We ran DFT (r2SCAN) on the (010) face of iron silver sulfide Fe2AgS3 (No. 14) (9.2 Å film) and found that its magnetic moment per atom is 0.96 μB/atom.
We ran DFT (PBEsol) on S substituting for Br (site 3 of 6) in RbGaBr6 (P1) (1 in 18) and found that its mean shortest interatomic distance from the doping site is 2.218 Å and its volumetric strain based on volume per atom is 0.969 %.
We ran r2SCAN+D3(BJ) on a substitutional F impurity at the N site (F_N) in pyrite-type palladium pernitride (1 in 32) (remark: doubtful: the moment doesn't fit the electron count, so bands are partly filled on this k-mesh) and found that its total spin moment ms of the cell is 1.832 Bohr magnetons and its maximum local spin moment is 0.808 Bohr magnetons.
We ran hybrid DFT (HSE06) on a neutral Pd vacancy defect (Vac_Pd) (site 1 of 4) in Pd-Tl compound Pd13Tl9 (No. 164) (44-atom cell) and found that its N(E) within ~0.4 eV of EF is 0.294 states/eV per atom.
When the (010) face of Ba2HgO2Br2 (No. 12) (6.4 Å film) is calculated with DFT (r2SCAN), the IP is 5.00 eV.
We ran DFT (r2SCAN) on the (100) face of titanium zinc antimonide Ti5ZnSb2 (No. 140) (10.4 Å film) and found that its mean NN distance is 2.670 Å, its film thickness measured between the outermost atomic centers is 8.966 Å and its minimum atomic pair distance r_min is 2.585 Å.
When a free-standing 2D crystal of UNI (No. 129) (1 layer) is calculated with rVV10+SOC (remark: doubtful), the N(E) within ~0.2 eV of EF is 0.988 states/eV per atom.
We ran DFT (r2SCAN) on MoP (molybdenum phosphide) (No. 187) and found that its N(E) within ~0.4 eV of EF is 0.386 states/eV per atom.
We ran r2SCAN+SOC on Sr substituting for Ca in CaRu2P2 (I4/mmm) (1 in 5) and found that its N(E) within ~0.4 eV of EF is 0.288 states/eV per atom.
We ran hybrid DFT (HSE06) on the Zr-Pt-Pd compound ZrPtPd2 (No. 63) (remark: doubtful: it includes the strain energy of another functional's geometry) and found that its formation energy is -1.08 eV per atom.
We ran PET-OMat-S (machine-learned potential) on a substitutional P impurity at the Se site (P_Se) (site 2 of 3) in ordered PtSe1.2Te0.8 (No. 2) (1 in 12) (remark: doubtful: it includes the strain energy of another functional's geometry) and found that its substitution energy is 0.42 eV.
When a neutral W-on-Hf antisite defect (W_Hf) (site 1 of 2) in hafnium tungsten iridium oxide Hf2WIrO8 (No. 35) (24-atom cell, from the pure elements) is calculated with AM05 (remark: doubtful: it includes the strain energy of another functional's geometry), the defect formation enthalpy ΔHf is 5.72 eV.
We ran DFT (r2SCAN) on a substitutional Si impurity at the As site (Si_As) (next to 1 As, 2 Co and 1 Fe) in iron cobalt arsenide FeCoAs4 (No. 10) (1 in 16) (remark: doubtful) and found that its spin polarization ratio near the Fermi energy is 21.46 %, its total spin moment ms of the cell is 3 Bohr magnetons and its maximum local spin moment is 0.879 Bohr magnetons.
When a substitutional C impurity at the Se site (C_Se) in AgInSe2 (silver indium selenide) (No. 166) (7.14% C) is calculated with DFT (r2SCAN), the unit-cell edge length a is 3.924 Å, the unit-cell parameter c is 19.63 Å, the mean distance between the dopant and its 6 nearest neighbours is 2.396 Å and the volumetric strain based on volume per atom is -3.293 %.
We ran hybrid DFT (HSE06) on a neutral Zr vacancy defect (Vac_Zr) in scandium zirconium phosphide ScZrP2 (No. 166) (52-atom cell) and found that its N(E) within ~0.4 eV of EF is 0.245 states/eV per atom.
We ran hybrid DFT (HSE06) on the (010) surface of Hg2InSe (C2/m) (10.2 Å film) and found that its theoretical band gap Eg is 0.25 eV.
When the (001) surface of La2GaTe (Cmcm) (13.1 Å film) is calculated with r2SCAN+SOC, the theoretical band gap Eg is 0.00 eV.
When the Ru-Co-Al compound RuCo2Al3 (No. 123) is calculated with mBEEF, the N(E) within ~0.4 eV of EF is 0.387 states/eV per atom.
We ran DFT (PBEsol) on a neutral Co-on-Sc antisite defect (Co_Sc) in scandium cobalt nickel carbide ScCo2NiC (No. 123) (30-atom cell) and found that its average outward breathing displacement of the defect's nearest neighbours is -0.087 Å and its greatest distance moved by any host atom is 0.141 Å.
When ordered Zr0.8Ti0.2N (No. 166) is calculated with vdW-DF (remark: doubtful: it includes the strain energy of another functional's geometry), the formation energy is -1.92 eV per atom.
We ran DFT-LDA on the (11-20) face of tantalum vanadium boride TaVB4 (No. 191) (9.1 Å film) and found that its N(E) within ~0.2 eV of EF is 0.392 states/eV per atom.
We ran SevenNet-l3i5 (machine-learned potential) on the (100) face of hafnium cobalt silicide HfCoSi (No. 129) (9.2 Å film) and found that its surface energy σ is 2.10 J/m2.
We ran hybrid DFT (HSE06) on Pb substituting for Li (site 2 of 2) in Li2CaHfF8 (I-4) (1 in 4) and found that its substitution energy is 5.84 eV.
When TaMo3Se4S2Te2 (Cm) is calculated with r2SCAN+D3(BJ), the density is 7.108 g/cm^3, the mean NN distance is 2.506 Å, the unit-cell edge length a is 26.96 Å, the b lattice parameter is 3.363 Å, the unit-cell parameter c is 5.820 Å and the lattice parameter β (conventional cell) is 102.2 degrees.